| Formula | Space group | Case | Functional | Remark | ΔEf [eV per atom] |
|---|---|---|---|---|---|
| AsCuPdSSe | Cmc2_1 | - | SevenNet-0 (machine-learned potential) | - | -0.31 |
| Ge6MnNi4 | I-42m | - | SevenNet-l3i5 (machine-learned potential) | - | -0.15 |
| InNiPd2 | P4/mmm | - | MS1 | - | -0.32 |
| Ga2MgSc4Zn | P4/mmm | - | SevenNet-0 (machine-learned potential) | - | -0.46 |
| TaVW2 | Fm-3m | - | PET-MAD-S 1.6 (machine-learned potential) | - | -0.07 |
| NTe | Cmcm | started as P21/c | DFT-HSE06 | doubtful: it includes the strain energy of another functional's geometry | 1.01 |
| Ag2Ta3 | I4/mmm | - | TM | - | 0.14 |
| FeMn4Ni4Ru3Sn4 | P-43m | - | AM05 | doubtful: it includes the strain energy of another functional's geometry | -0.06 |
| RuTi3Al4 | P4/mmm | - | DFT (LDA) | doubtful: it includes the strain energy of another functional's geometry | -0.42 |
| As4Cl4S2SeTe | Cm | - | DFT (LDA) | doubtful: it includes the strain energy of another functional's geometry | -0.43 |
| LaNbO6Pb2 | C2/m | - | SevenNet-l3i5+D3(BJ) (machine-learned potential) | - | -2.25 |
| BiRh6Sn3Sr | P-6m2 | - | DFT-PBEsol | - | -0.40 |
| Ga2Li2MgSr | P-3m1 | - | DFT-PBEsol | - | -0.25 |
| Fe2SnTi | P4/mmm | - | rVV10 | - | -0.15 |
| Bi3InNi2 | Amm2 | - | SOGGA | doubtful: it includes the strain energy of another functional's geometry | 0.07 |
| Ni2Cu4SnSb7 | Pm | - | AM05 | doubtful: it includes the strain energy of another functional's geometry | 0.09 |
| CLaN2O2Y | P3m1 | - | DFT-PBEsol | - | -2.18 |
| CF2O3S2 | P3_121 | - | HSE06+D3(BJ) | doubtful: it includes the strain energy of another functional's geometry | -0.97 |
| Al4AsIn3P6 | R3m | - | DFT-r2SCAN | - | -0.54 |
| O6PbSr2Zr | Pmma | - | MACE-MPA-0+D3(BJ) (machine-learned potential) | - | -2.73 |
| AuLaSTe | R-3m | - | rev-vdW-DF2 | - | -1.27 |
| Ag6AlCd | P4/mmm | - | DFT-PBEsol | - | -0.08 |
| BeHg2Te3 | P-3m1 | - | DFT-r2SCAN | - | 0.03 |
| Mg7S5Se2 | R-3m | - | PET-OMat-S (machine-learned potential) | - | -1.37 |
| Co3Mn4Pd | P4/mmm | - | DFT-HSE06 | doubtful: it includes the strain energy of another functional's geometry | -0.08 |
| C2SiTa | P-4m2 | - | RPA@r2SCAN | - | 0.20 |
| Al4Au2Ca2PdPt | Amm2 | - | DFT-PBEsol | - | -0.77 |
| GeMg2Pb3Se8Sn2 | C2/m | - | DFT-PBEsol | - | -0.60 |
| As2BiCd4K4Sb | I4mm | - | DFT-HSE06 | - | -0.46 |
| cesium tetrafluoroantimonate(III) (CsSbF4) | C2 | - | DFT (LDA) | doubtful: it includes the strain energy of another functional's geometry | -2.72 |
| C2H4N2Se2 | P2_1/c | - | DFT-r2SCAN | doubtful: it includes the strain energy of another functional's geometry | 0.11 |
| Y3Rh2Pt | P4/mmm | - | DFT-PBEsol | - | -0.93 |